crystal	system	functional	remark	electron work function [eV]
vanadium diselenide (VSe2)	2D sheet, both in-plane lattice constants changed by +0.8%	HSE	not the ground state; doubtful: this k-mesh is coarse for a metal	4.8
lead titanium selenide PbTiSe3	2D sheet	rev-vdW-DF2	doubtful	5.9